Computed values

At the DFT-r2SCAN level, the Li_{Ga}–Be_{Ga} pair in β-Ga₂O₃ (in its lowest form at each charge) (remark: the supercell may bias an open shell's anisotropy; not checked against measurements) shows a lowest principal elastic dipole moment at charge 0 (positive sign: defect expands the lattice) of -15.8 eV, an intermediate eigenvalue of the elastic dipole tensor in charge state 0 (positive for lattice expansion) of -2.3 eV and an elastic dipole tensor, max. principal value (q = 0, > 0 for expansion) of 7.9 eV.
At the r2SCAN molecular dynamics level, a knocked-on sulfur atom in MoS₂ (2H polytype, bonded to 3 Mo, 150-atom cell at 0 K, at r2SCAN+rVV10's lattice, kicked along [0.7 0.3 -1 0.48], 31° from pointing at a bonded neighbour, on a line that passes 0.8 Å from the S atom 4.4 Å ahead) shows a largest single-atom E_kin excluding the struck atom, following a recoil of 6.91 eV of 1.9 eV, a largest single-atom E_kin excluding the struck atom, following a recoil of 11.9 eV of 3.3 eV, a largest single-atom E_kin excluding the struck atom, following a recoil of 20.6 eV of 5.3 eV, a largest single-atom E_kin excluding the struck atom, following a recoil of 24.8 eV of 6.3 eV, a largest single-atom E_kin excluding the struck atom, following a recoil of 29.7 eV of 7.2 eV and a largest single-atom E_kin excluding the struck atom, following a recoil of 35.7 eV of 8.1 eV.
According to transition-state theory on RPBE with r2SCAN+rVV10's prefactor, a single Pt atom adsorbed on Ir(100) (remark: the same calculation in r2SCAN+rVV10 missed its lab check on barriers; the prefactor is assumed, and may be tenfold off) has a rate constant kex(25 °C) per path for exchange with a surface atom of 2.1e-05 s⁻¹, a rate constant kex(100 °C) per path for exchange with a surface atom of 0.054 s⁻¹, a rate constant kex(250 °C) per path for exchange with a surface atom of 420 s⁻¹ and a rate constant kex(400 °C) per path for exchange with a surface atom of 61000 s⁻¹.
According to DFT-HSE06, the N_{O}–C_{N} pair in sinoite (Si₂N₂O) (charge +1, spin 1/2, about C1 symmetry, nucleus: N with 1 C at 1.48 Å and 2 Si at 1.71 to 1.87 Å, part of the defect and with the most spin) has a ¹⁴N isotropic hyperfine coupling constant of 20.2 MHz, an axial part b of the ¹⁴N hyperfine interaction (A∥ = a_iso + 2b) of 23.6 MHz, a ¹⁴N quadrupole coupling constant e²qQ/h of -3.25 MHz, an electric field gradient asymmetry parameter of 0.77, a N↑ − N↓ in the atom's Voronoi cell of 0.455 electrons and an atomic s spin population ρs (PAW sphere) of 0.013 electrons.
According to HSE06-D3(BJ) on r2SCAN+rVV10 geometries, bilayer α-In₂Se₃-type In₂S₃ with both fourfold sides at the interface, sliding from AcBbA BcCaB to AcBbA CaAbC stacking (under a vertical pressure of 4 GPa, sites lettered from the bottom, anions in capitals) (remark: not checked against measurements; a layer's own planes slip at some shifts, so it may keep its form only by symmetry) has a change in the vacuum-to-vacuum electric potential difference, top minus bottom of -87.7 mV and an out-of-plane 2D switchable polarisation (magnitude of ΔPz/2) of 0.388 pC/m.
At the r2SCAN + transition-state theory with a kT/h prefactor level, a Si dangling bond bonded to two Si atoms and one Ge atom near the SiO₂/strained Si₀.₅Ge₀.₅(001) interface, Si₀.₅Ge₀.₅ at the in-plane lattice constant of Si (0.8 Å into the Si0.5Ge0.5 from interface 2, total charge +1, reaction: Si-H + H in a bond of the channel → bare Si + H2) (remark: one path at one site in one model; the same calculation in HSE06 missed its lab check) shows a zero-point-corrected log10 of the reverse reaction rate in s⁻¹ at 125 °C of 8.0 and a zero-point-corrected log10 of the reverse reaction rate in s⁻¹ at 400 °C of 10.2.
At the PW6B95-D3(BJ)//ωB97X-D3(BJ) level, the gas-phase oxidative addition of CH₄ to Ru(CH₂CHCHCH₂)(CO)₂ to form RuH(CH₂CHCHCH₂)(CH₃)(CO)₂ (remark: the same calculation in ωB97M-V missed its lab check on activation energies) shows a TS enthalpy at 298 K relative to separated reactants (singlet pathway, step 1 of 2) of 40.4 kJ mol⁻¹.
At the r2SCAN+rVV10//rev-vdW-DF2 level, splitting of CH₂C(CH₂)NCCH₂* into CH₂CNCCH₂* + CH₂* on the mixed cobalt/silicon-terminated CoSi₂(110) surface (remark: not checked against measurements) shows an energy of reaction with all species adsorbed separately of -0.14 eV.
At the DFT-PBEsol level, polar orthorhombic (Pca21) HfO₂ with Y on 6.25% of the cation sites and compensating vacancies on 1.56% of the O sites ((001) film at +3% biaxial strain, one quasi-random Hf30Y2O63 cell, uniform polarization reversal with oxygen crossing the cation planes, through Pbcm) (remark: the same calculation in r2SCAN+rVV10 missed its lab check; real films switch at far lower fields) shows a homogeneous-switching coercive field from the path's steepest slope, forward of 17.2 MV/cm and an ideal coercive field from the steepest point of the switching energy profile, backward of 16.7 MV/cm.
At the HSE06 on r2SCAN geometries level, a Ga atom (bonded to 5 O; to 4 O without the defect; 3.91 Å from the defect) at interstitial H (charge -1; as a hydroxyl; nearest metals Ga at 2.4 Å, Zn at 2.5 Å, Ga at 2.7 Å, Zn at 2.8 Å and Ga at 2.9 Å) in a-Ga-Zn-O (cation ratio Ga:Zn = 2:1) (remark: such values missed their lab check; a learned potential made the glass; metals trap two of the electrons; includes a lasting rearrangement of the glass) shows a nuclear quadrupole coupling constant C_Q of ⁷¹Ga of 12.2 MHz.
According to LAK on r2SCAN geometries, MgZnO₂:H (space group Pmc2₁) with H substituting 6.25% of O, [H_O] = 2.6×10²¹ cm⁻³ (ordered alloy, periodic array of neutral dopants, site beside 2 Mg and 2 Zn, at the undoped r2SCAN lattice, site symmetry m, no spin-orbit coupling) (remark: not checked against measurements; another form is close in energy, and other methods may prefer it) has a no. of mobile electrons per dopant atom of 1.
According to DFT-HSE06, V_O with added N near the a-Al₂O₃/a-InGaZn₄O₇ interface (1.0 Å into the amorphous InGaZn4O7 from interface 1) (remark: one site in one model; this method missed its lab check) has a Fermi-contact term A_iso for N-14, atom of highest spin density, q = +4 of 42.5 MHz.
According to r2SCAN+rVV10, the reaction Zn-O + NH3 → Zn-NH2 + H-O of one molecule with one Zn-O bond in vitreous InGaZnO₄ (at one 1.97 Å bond picked as typical, with the attacked Zn bonded to 5 O, and the leaving O to 1 Zn and 3 In at angles of 92°, 115° and 139° to the bond, with the molecule beside it, before it reacts) (remark: a learned potential made the glass; other bonds change too) has a r(Zn_attacked–O_leaving) of 2.01 Å, an internuclear distance r between the attacked zinc and the nitrogen of the attacking molecule of 3.37 Å, a distance between the N of the molecule and the transferred H of 1.03 Å and a d(O_leaving–H_transferred) of 1.76 Å.
At the optB88-vdW//rev-vdW-DF2 level, the reaction Ti(C6H6)2* → Ti(cyclo[CCHCHCHCHCH])(C6H6)* + H* on Si-terminated C54-TiSi2(111) precovered with 17.6 Ti per nm² (1.82 nm² cell) (remark: the same calculation in rev-vdW-DF2 missed its lab check on clean surfaces' barriers; the surface itself rearranges) shows a saddle-point energy with respect to the gaseous reactant of -3.94 eV and a coverage-induced shift of the transition-state energy from its clean-surface value, both relative to the gas phase of -3.48 eV.
At the RPBE on rescaled r2SCAN geometries level, brittle cleavage along a (100) sheet of Ca solutes occupying Mo lattice sites in Mo [Im3̄m] (2.52 Ca per nm² or 1 per 4 primitive cells of the plane, neutral cell, cut between atomic planes 1.58 Å apart) (remark: the same calculation in r2SCAN missed its lab check; may be of another magnetic state) shows an E_seg per Ca atom (bulk → relaxed cleavage surface, negative values weaken cohesion) of -4.39 eV and a relative change in relaxed work of separation with respect to the pure crystal of -29.3 %.
According to HISS, the Cᵢ–P_{C} pair in 4H-SiC (on the hexagonal site of C, net spin 0 μB at charge +3 and 1 μB at charge +2, in a metastable form at charge +2) (remark: it has rearranged away from the named sites; the pair isn't bound at some charges; such values missed their lab check) has a vertical emission energy for radiative electron capture at charge state +3 of 0.96 eV, an E_opt (vertical), electron photoionization to the conduction band from charge +2 of 2.54 eV, a classical (Franck-Condon) emission energy for radiative hole capture at charge +2 of 1.14 eV and an E_abs for hole photoemission to the valence band from q = +3 (vertical) of 2.72 eV.